Q: What does hybrid DFT (HSE06) give for Hf₄AlC₂As [P6̄m2]?
A: The theoretical band gap is 0.0 eV.

Q: What does PET-OMat-S (machine-learned potential) give for InAl₂P₂As [I4̄m2]?
A: The formation energy is -0.4 eV per atom.

Task: estimate the hybrid DFT (HSE06) result for Rb₂CdF₂Br₂ [I4/mmm] (on the lattice of Rb2CdF2Cl2).
Answer: lowest optical phonon at the zone centre (negative if imaginary) 46.40 cm⁻¹

Task: estimate the DFT (PBEsol) result for InAl₂NP₂ [Imm2].
Answer: volume 18 Å³ per atom

Q: What does MVS give for HgMg₂S₂Se [R3m]?
A: The hole mass (harmonic mean over directions) is 0.478 m_e.

Q: What does r2SCAN+D3(BJ) give for CuSiSO₂ [Pmc2₁]?
A: The density of states within about 0.4 eV of the Fermi level is 0.227 states/eV per atom, the spin polarisation near the Fermi level is -56.25 %, the shear modulus (Hill average) is 21.36 GPa, the Young's modulus (Hill average) is 54.03 GPa, the highest zone-centre vibration of the computed cell is 959.7 cm⁻¹ and the largest spin moment on one atom is 0.273 μB.

Q: What does PET-OMat-S+D3(BJ) (machine-learned potential) give for RbCl₂ [I4/mmm]?
A: The volume is 34 Å³ per atom.

Q: What does hybrid DFT (HSE06) give for ordered Ba₀.₅Sr₀.₅O [Pmma] (remark: doubtful: it includes the strain energy of another functional's geometry)?
A: The energy of mixing from BaO and SrO in the P63/mmc structure is 38.84 meV/atom.